| Compound | Space group | Theory | Mean atomic volume [A^3/atom] |
|---|---|---|---|
| Rn | Im-3m | DFT-LDA | 56.0 |